Q: What does r2SCAN give for a Ga atom (bonded to 4 O; 3.76 Å from the defect) at an O vacancy holding one H (charge +1; as H on metal; the missing O was bonded to 2 Ga and 1 Zn; nearest metals Ga at 1.9 Å, Zn at 2.4 Å, Ga at 2.9 Å, Ga at 3.0 Å and In at 3.5 Å) in glassy InGaZnO4 (remark: such values missed their lab check; a learned potential made the glass)?
A: The ⁷¹Ga QCC (C_Q) is 14.1 MHz and the η_Q is 0.58.